Computed values

1. InGaZnO4 with an amorphous structure, In atom (neighbours O at 2.09, 2.10, 2.12, 2.17 and 2.50 Å; nearest metal In at 3.18 Å; 2.4 Å from the defect) at an O vacancy (charge +2; the missing O was bonded to 3 In and 1 Zn; nearest metals In at 2.1 Å, Zn at 2.2 Å, In at 2.4 Å, In at 2.9 Å and Ga at 3.0 Å): r2SCAN ΔSCF (remark: not checked against measurements; a learned potential made the glass; without the cell's charged background, about 0.2 eV higher per unit of positive charge) ΔE_B(In 3d) with respect to the pristine-film In average 0.48 eV
2. a-InGaO (In:Ga = 1:1), O atom (bonded to 2 In and 1 Ga; to 3 In and 1 Ga without the defect; 2.12 Å from the defect) at an O vacancy (charge +2; the missing O was bonded to 2 In and 1 Ga; nearest metals In at 2.1 Å, In at 2.7 Å, Ga at 3.0 Å, Ga at 3.1 Å and Ga at 3.2 Å): LAK on r2SCAN geometries (remark: such values missed their lab check; a learned potential made the glass; includes a lasting rearrangement of the glass) C_Q(¹⁷O) 4.34 MHz